- a-InGaZnO (In:Ga:Zn = 4:1:1), Ga atom (bonded to 4 O at 1.82 to 1.96 Å), defect-free, quenched sample 7: LAK on r2SCAN geometries (remark: such values missed their lab check; a learned potential made the glass; the sign means little, as η is near 1) ⁷¹Ga QCC (C_Q) -19.8 MHz
- zinc-blende ZnS (space group F-43m), interstitial Br, in the lowest form on its migration path: PBEsol (remark: not checked against measurements) lowest diagonal component of the elastic dipole tensor in its principal axes, for charge state +1 and a Fermi level at the valence band edge (positive if it swells the crystal) 12.2 eV, intermediate principal value of the elastic dipole tensor (positive = expansive) for charge state +1, Fermi level at the VBM 14.8 eV, highest principal component of the elastic dipole tensor, P_max (charge state +1, Fermi level at the valence band maximum, positive for expansion of the host) 22.2 eV
- freestanding ZrO₂ membrane with (011) faces and 12 cation layers, derived from the polar oIII polymorph (Pca2_1), polar axis c, bare: r2SCAN+rVV10 (remark: not checked against measurements; it may have no barrier to the lower form; only metastable) mean bond length of oxygen with 2 cation neighbours on the positively polarised face 2.02 Å, average Bader charge of 2-fold coordinated O on the positive polar surface -1.31 e, mean bond length of oxygen with 3 cation neighbours on the positively polarised face 2.14 Å, average Bader charge of 3-fold coordinated O on the positive polar surface -1.32 e
- wurtzite ZnO with aluminum substituted on 4.17% of cation sites and a compensating cation-vacancy concentration of 2.08% of cation sites, stress-free, one quasi-random Zn45Al2O48 cell, uniform polarization reversal through the layered hexagonal structure: HSE06 on r2SCAN+rVV10 geometries theoretical energy gap (at the transition state) 2.72 eV
- HfO₂:Tb (Pca2₁, 6.25% cation-site substitution, 1.56% of O sites vacant for charge balance), stress-free, one quasi-random Hf30Tb2O63 cell, lowest unconstrained path found for polarization reversal in 32 formula units: r2SCAN+rVV10 (remark: not checked against measurements) polarization reversal barrier 49.9 meV per formula unit
- a shorted capacitor of wurtzite Al0.75Y0.25N (0001) between Zr-ended ZrB2(0001) electrodes, 8 cation planes thick, ordered alloy with zigzag chains of the rarer cation, AlB2-type ZrB2 strained to fit the film, abrupt single-domain model: PBEsol with a finer k-mesh on r2SCAN+rVV10 geometries (remark: the same calculation in r2SCAN+rVV10 missed its lab check; the electrode is strained by up to 5.6%; carriers spilled into the film in r2SCAN+rVV10, so barriers and fields reflect a pinned band edge, not the interface; includes any change in the interface's bonding) switching-induced shift of the electron injection barrier (P away from minus toward the electrode) -1.89 eV
- As vacancy close to the interface between Al₂O₃ and the As-terminated In₀.₅Ga₀.₅As(001) surface, 9.7 Å into the In0.5Ga0.5As from interface 1, the upper As-terminated (001) face of In0.5Ga0.5As against Al2O3, at a site bonded to 2 Ga + 2 In: TASK (remark: one site in one model; not converged with the cell's size; the same calculation in HSE06 missed its lab check) (+1/-1) charge transition level above the VBM of In₀.₅Ga₀.₅As 0.63 eV
- an O vacancy holding one H in amorphous In-Si oxide (In:Si = 14:1), mean over sites: r2SCAN + transition-state theory (remark: a learned potential made the glass; not checked against measurements; in r2SCAN it would probably ionise first at some sites) log10(k/s⁻¹) of the lowest-barrier metal-to-metal H hop at 100 °C, q = +1 -8.4, log10(k/s⁻¹) of the lowest-barrier metal-to-metal H hop at 250 °C, q = +1 -2.3, log10(k/s⁻¹) of the lowest-barrier metal-to-metal H hop at 400 °C, q = +1 1.1